First-principles data

[PBE+D3(BJ)] rhombohedral PbSnBr6 in R3, no. 146: volume = 34.1 Å³/atom
[LDA] VS2, two-dimensional (2D) nanosheet, strained +2.4% along both in-plane axes (remark: doubtful): energy relative to the unstrained cell = 10.91 meV/atom
[optB88-vdW] tetragonal W4PI in P4mm, no. 99: volume = 18.7 Å³/atom
[GGA-PBEsol] Ni2In-type Rb2S in P63/mmc: energy relative to the Fm-3m structure = 68.10 meV/atom